a learned potential, harmonic, on a structure that the potential relaxed and DFT didn't gives TaNiH [Cmc21] (element: H) a frequency of the softest zone-centre optic mode with a machine-learning interatomic potential (negative when imaginary) of 103 1/cm, a highest zone-centre mode wavenumber from an ML force field neglecting LO/TO splitting of 1648 1/cm, a MLIP-predicted frequency of the softest cell-doubling mode (negative for an unstable mode) of 17 1/cm, a MLIP minimum phonon frequency ω_min (negative if imaginary, otherwise 0) of -29 1/cm and a MLIP maximum phonon frequency of 1666 1/cm.
a learned potential, harmonic, on a structure that the potential relaxed and DFT didn't predicts that Sr3Ti3B2O12 [P-62m] has a frequency of the softest zone-centre optic mode with a machine-learning interatomic potential (negative when imaginary) of -205 1/cm, a highest zone-centre mode wavenumber from an ML force field neglecting LO/TO splitting of 1400 1/cm, a MLIP-predicted frequency of the softest cell-doubling mode (negative for an unstable mode) of -215 1/cm, a MLIP minimum phonon frequency ω_min (negative if imaginary, otherwise 0) of -215 1/cm and a MLIP maximum phonon frequency of 1449 1/cm.